Simulation summary

single cobalt atom on the (0001) face of rhenium by r2SCAN+rVV10 -> distance to the nearest Re atom (at the easiest hop's saddle) 2.40 Å, height above the clean surface's outermost atom (at the easiest hop's saddle) 1.92 Å, Bader charge (at the easiest hop's saddle) 0.10 e, magnitude of its Hirshfeld spin moment (at the easiest hop's saddle) 2.21 μB